DFT results

Calculations on the reaction [C2H5S2]* + HfCl4 → Cl* + [C2H5S2]HfCl3 at a full inhibitor layer of 1,2-ethanedithiol (bound by ethanedithiol + OH* → C2H5S2* + H2O; 3.3 per nm²) on amorphous HfO₂ surface with an OH density of 6.7 nm⁻² (supercell area 1.19 nm², p_gas = 10 Pa) with transition-state theory on HSE06-D3(BJ)//r2SCAN+rVV10 (remark: not checked against measurements; one patch of a glass that a learned potential made; the separated products may be too high; with estimated vibrations) yield an Ea,des of the gaseous product at 250 °C (Arrhenius) of 1.58 eV and a log10 k in s⁻¹ for the product desorption step at 250 °C of 4.9.